According to r²SCAN, orthorhombic NbV3C2(110) surface (Imma) has a workfunction of 4.50 eV.

At the r²SCAN level, orthorhombic Ca2Cu2Al(211) surface (Immm) shows a workfunction of 3.27 eV.

According to r²SCAN, cubic Mo3Zn(100) surface (Pm-3n) has a workfunction of 4.24 eV.

At the r²SCAN level, triclinic Pt14CuGe(-122) surface (P-1) shows a workfunction of 5.58 eV.

At the r2SCAN+rVV10 level, tetragonal NiAuAl(110) surface (P4/nmm) (treated as non-magnetic) shows a workfunction of 4.89 eV.

According to r²SCAN, the (11-22) surface of Zr3V2Si3C (P63/mcm) has a workfunction of 3.68 eV.

At the r²SCAN level, the (211) surface of La2Pt2O7 (Fd-3m) shows a workfunction of 4.86 eV.

According to r2SCAN+rVV10, the (111) surface of Th3Tl5 (Cmcm) (another cut) has a workfunction of 3.45 eV.

According to r²SCAN, the (11-22) surface of Sc2Co3Si (P63/mmc) has a workfunction of 3.84 eV.

According to r2SCAN+rVV10, the (010) surface of TaNi5PoSe (Cmcm) (no spin) has a workfunction of 4.06 eV.

According to r²SCAN, the (111) surface of Mn2Pd6B (Fm-3m) has a workfunction of 4.79 eV.

According to r²SCAN, tetragonal V7Ir(100) surface (I4/mmm) has a workfunction of 4.80 eV.

At the r2SCAN+rVV10 level, tetragonal Sr3Nb2O7(103) surface (I4/mmm) shows a workfunction of 2.90 eV.

According to r²SCAN, the (103) surface of TiPd2 (I4/mmm) has a workfunction of 4.38 eV.

According to r²SCAN, tetragonal VCu(001) surface (P4/nmm) has a workfunction of 4.50 eV.

At the r²SCAN level, orthorhombic Sc2NiSi6(130) surface (Cmmm) (treated as non-magnetic) shows a workfunction of 4.79 eV.

At the r²SCAN level, trigonal LiTa3N4(0001) surface (P-3m1) shows a workfunction of 1.87 eV.

According to r2SCAN+rVV10, tetragonal CoZn3(213) surface (I4/mmm) has a workfunction of 4.45 eV.

According to r²SCAN, tetragonal TaNiPd(111) surface (P4/nmm) (treated as non-magnetic) has a workfunction of 4.30 eV.

At the r2SCAN+rVV10 level, the (0001) surface of CsY2Te3 (P63/mmc) shows a workfunction of 1.74 eV.

According to r²SCAN, tetragonal TiIrGa5(100) surface (P4/mmm) has a workfunction of 4.56 eV.

At the PBEsol level, C49 TiSi2(010) surface (Cmcm) shows a workfunction of 4.24 eV. In experiments on TiSi2 (Fddd), the work function is 4.1 eV.

At the r2SCAN+rVV10 level, the (011) surface of Er2RhSi3 (C2221) shows a workfunction of 4.19 eV.

At the r²SCAN level, tetragonal NdCo9Si4(100) surface (I4/mcm) shows a workfunction of 3.76 eV.